First-principles data

Formula  Space group  Case  Theory  Remark  Result
(2×2)-O_hcp/Ru(0001) at θ_O = 0.25  -  O atom (in O2Ru; bonded to Ru) of reacted RuO4 (split into O2Ru (on Ru) and 2 × O (on Ru)), adsorbate coverage of 0.99 per nm²  PBEsol ΔSCF on r²SCAN+rVV10 geometries  not checked against measurements; other products may be lower  core-level O 1s binding-energy shift (relative to O bonded to Ru in gaseous RuO4, after adding the adsorbate-free surface's work function) -4.42 eV
solid Sn(C5H10NS2)2(tBu)2 (C5H10NS2 has SMILES CC(C)N(C)C(=S)[S-])  -  molecular crystal, space group P2/c, Z = 2 in the primitive cell  r²SCAN-D4//rev-vdW-DF2  the same calculation in rev-vdW-DF2 missed its lab check on differences between like compounds  static sublimation energy (no vibrations) 150.1 kJ/mol; sublimation enthalpy at 298 K (estimated as the static energy minus 2RT) 145.1 kJ/mol; D4 dispersion part of the static sublimation energy 100.8 kJ/mol
initially bare α-Al2O3(0001), after replacing 2.9 O per nm² by 2 F each  -  1.37 nm² cell  HSE06//r²SCAN+rVV10  -  highest occupied level of the slab (relative to vacuum) -8.25 eV; lowest unoccupied level of the slab (relative to vacuum) -2.09 eV
SiCl3N(CH3)2(ads) → N(CH3)2(ads) + SiCl3(ads) on C49-TiSi2(021) (Si termination, a < c < b)  -  -  rev-vdW-DF2  this method missed its lab check; only an estimate, as no saddle converged  activation barrier from the adsorbed reactant 1.66 eV; energy of the transition state relative to the gas-phase reactant 0.97 eV
tetragonal Hf2Si  No. 140  Si_{Hf}  PBEsol + dilute-defect thermodynamics  not checked against measurements  effective formation energy at low temperature (stoichiometric crystal) 2.58 eV
amorphous TiO2 with 4.1 OH per 100 Å² of surface  -  H2O adsorbed on a full inhibitor layer of acetic acid (bound by AcOH + OH* → C2H3O2* + H2O; 4.1 per nm²), lateral cell area 1.46 nm², under 10 Pa of gas  transition-state theory on rev-vdW-DF2//r²SCAN+rVV10  r2SCAN+rVV10 missed its lab check on layers' densities and losses; includes a rearrangement of the surface; one patch of a glass that a learned potential made  log10 of the equilibrium fractional coverage by the intact molecule, ignoring reactions (250 °C) -6.7
amorphous InGaZnO4 of low density (4.75 g/cm³)  -  H on metal at interstitial H (charge -1)  HSE06 on r²SCAN geometries  such values missed their lab check, which had only other elements; a learned potential made the glass; some sites aren't minima in HSE06; some sites include a lasting rearrangement of the glass; most sites probably have a lower form  size of the quadrupole coupling C_Q of ²H (mean over 32 sites) 0.062 MHz; size of the quadrupole coupling C_Q of ²H (lowest of 32 sites) 0.035 MHz; size of the quadrupole coupling C_Q of ²H (highest of 32 sites) 0.093 MHz; scatter (1σ) of the size of the quadrupole coupling C_Q of ²H (over 32 sites) 0.014 MHz; size of the quadrupole coupling C_Q of ²H (mean over the 8 sites where it's bonded to 1 Ga) 0.076 MHz; size of the quadrupole coupling C_Q of ²H (mean over the 3 sites where it's bonded to 1 Ga and 1 Zn) 0.064 MHz
H atom transfer from adsorbed CH2NH2 to the Si-terminated TaSi2(10-12) surface, leaving CH2NH*  -  -  harmonic transition-state theory on r²SCAN+rVV10//rev-vdW-DF2  the same calculation in rev-vdW-DF2 missed its lab check on barriers  log10 of the forward rate constant in s⁻¹ (200 °C) 0.7; log10 of the forward rate constant in s⁻¹ (300 °C) 2.9; log10 of the forward rate constant in s⁻¹ (400 °C) 4.4
diamond-cubic Ge  Fd-3m  interstitial H next to interstitial H, at the measured lattice, charge 0, Cs symmetry, local vibrational mode: the 3rd highest of 4, mainly a rattling of the whole H2 molecule  r2SCAN meta-GGA  the cell may be too small  share of the mode's kinetic energy (on the other of the defect's two H) 0.59; share of the mode's kinetic energy (on one of the defect's two H) 0.40; angle of the motion from a ⟨110⟩ direction (for the other of the defect's two H) 14 degrees
clean W(110) surface  -  reaction Ru(EtCp)2 → C14H17Ru* + H* (by C-H scission; Ru(EtCp)2 = bis(ethylcyclopentadienyl)ruthenium) at a full inhibitor layer of butanethiol (bound by BuSH → C4H9* + S* + ½ H2; 2.7 per nm²), lateral cell area: 1.48 nm²  r²SCAN+rVV10  an unconfirmed saddle; the inhibitors move aside, over an unknown barrier  reacting C-H distance at the transition state 1.33 Å; reacting H-W distance at the transition state 2.86 Å; reacting C-W distance at the transition state 2.49 Å
atomic F adsorbed on Ru/Si-terminated CsCl-type RuSi(110)  -  -  RPBE//rev-vdW-DF2  the same calculation in rev-vdW-DF2 missed its lab check on binding energies  harmonic free energy of adsorption at 10 Pa (200 °C) -3.30 eV; harmonic free energy of adsorption at 10 Pa (300 °C) -3.09 eV; harmonic free energy of adsorption at 10 Pa (400 °C) -2.89 eV
B at the Σ3 (112)[1-10] symmetric tilt grain boundary (coherent twin) in bcc Mo  -  interstitial, 2.74 solute atoms per nm²  LAK + Landauer transport  the same calculation in r2SCAN missed its lab check on pure metals' clean boundaries; may not be converged  specific resistance added to the clean boundary's 0.12 fΩ m²; specific resistance 0.797 fΩ m²; mean electron reflection probability 47.9 %; Landauer conductance per area 0.6011 ×10¹⁵ S/m²
aminated monoclinic HfO2(001) slab with 3.8 NH2 and 3.8 OH per nm², both in bridge sites  -  surface O atom (bonded to 2 Hf, and to Hf of the adsorbate; 0.4 Å below the adsorbate-free surface's top heavy atom) beside the adsorbed product of the step N-H* + HfCl4 → N-HfCl3* + HCl, adsorbate coverage of 0.95 per nm²  HSE06 ΔSCF on r²SCAN+rVV10 geometries  its lab check passed, but had no case like this; the surface is metastable, as it has a lower form; the product may have lower forms  core-level O 1s binding energy (from the vacuum level of the adsorbate-free surface, calibrated to one measured line) 534.79 eV; core-level O 1s binding-energy shift (relative to the substrate's own line) 0.10 eV
non-crystalline SiOCN with 11 atom % H (represented by Si40O40N18C10H14)  -  reaction Si-N + NH3 → Si-NH2 + H-N of one molecule with one Si-N bond, single representative site, bond length 1.77 Å, nearest neighbors 1 O, 2 N and 1 C for the attacked Si and 3 Si for the leaving N, Si–N–Si angles of 107° and 122° with the breaking bond  rev-vdW-DF2 on r²SCAN+rVV10 geometries  not checked against measurements; the glass is a bond-switching model; other bonds change too  energy of the molecule beside the bond before it reacts (relative to the free gas and the empty glass) 1.54 eV
tetragonal SnO2 (P42/mnm) with 2.08% of the O atoms replaced by F (1.1×10²¹ cm⁻³)  -  non-SOC calculation, ordered array of neutral impurities, host at its undoped r2SCAN lattice constants  HSE06 on r²SCAN geometries  this method missed its lab check  computed change in the band gap on doping (between the host-like band edges) -0.161 eV
TiCl4 on H-terminated 4H-SiC(0001), all top-layer Si dangling bonds capped by H  -  intact molecule, surface coverage 1.02 nm^-2  r²SCAN+rVV10  -  net Bader charge on the adsorbate -0.01 e; vacuum level shift on adsorption -0.02 eV
sinoite (Si2N2O)  -  V_{O}, most stable configuration of each charge state  r2SCAN meta-GGA  not checked against measurements  lowest principal value of the elastic dipole (positive if it expands the crystal) (charge +2, Fermi level at the valence band top) -4.4 eV; middle principal value of the elastic dipole (positive if it expands the crystal) (charge +2, Fermi level at the valence band top) 2.0 eV; highest principal value of the elastic dipole (positive if it expands the crystal) (charge +2, Fermi level at the valence band top) 6.3 eV
an O vacancy near the interface of amorphous Al2O3 on amorphous InGaZnO4  -  5.1 Å into the amorphous Al2O3 from interface 2, total charge +2, reaction: H in the O vacancy + H on a nearby anion → the vacancy + H2  r2SCAN meta-GGA  one path at one site in one model; not checked against measurements  forward barrier 0.98 eV
gas-phase oxidative-addition intermediate (reactants RhCl(PF3)2 + H2, product RhH2Cl(PF3)2)  -  2S+1 = 1, both reactant-side and product-side bonds present  r²SCAN-D4//ωB97X-D3(BJ)  not checked against measurements  enthalpy at 298 K relative to the separated reactants -41.7 kJ/mol
substitutional W on an Ga site with added H near the amorphous Al2O3/amorphous InGa3Zn2O8 interface  -  0.6 Å into the a-InGa3Zn2O8 from interface 1  HISS  one site in one model; a metastable level in HSE06; the glass itself may hold the carrier; the passivant doesn't stay bonded at the defect; the same calculation in HSE06 missed its lab check  transition level above valence band of amorphous InGa3Zn2O8 (+3/+2) 3.47 eV
gas-phase reaction Co(iPrCp)2 → Co(iPrCp) + iPrCp  -  -  PBE0-D3(BJ)  not checked against measurements; a ground state's spin is unsure  bond dissociation enthalpy at 298 K 351.3 kJ/mol; reaction entropy at 298 K and 1 bar 232 J/(mol K)
decomposition of surface-bound CHCHCHCHCHC to surface-bound CHCHCH and CHCHC on silicon-terminated tetragonal MoSi2(112)  -  -  harmonic transition-state theory on r²SCAN+rVV10//rev-vdW-DF2  the same calculation in rev-vdW-DF2 missed its lab check on barriers  log10 of the forward rate constant in s⁻¹ (200 °C) -2.9; log10 of the forward rate constant in s⁻¹ (300 °C) -0.2; log10 of the forward rate constant in s⁻¹ (400 °C) 1.8; log10 of the backward rate constant in s⁻¹ (300 °C, per site at unit coverages) -1.7
gaseous Hf(C8H14NO2)2(OtBu)2 (C8H14NO2 has SMILES CC1(C)COC(C(C)(C)[O-])=N1)  -  from the crystal with space group P21/c, 4 formula units per primitive cell  rev-vdW-DF2  -  dipole moment 4.72 D; mean Hf-O bond length 2.005 Å; mean Hf-N bond length 2.384 Å
bare Pt(111) surface  -  ordered monolayer of the thiol C4H10S (R-SH → RS* + ½ H2, R = butyl), molecular coverage 5 nm⁻², 1 per periodic cell  optB88-vdW on rev-vdW-DF2 geometries  not checked against measurements  reaction energy per molecule (from the uncoated surface and the gas, negative if favourable) -1.78 eV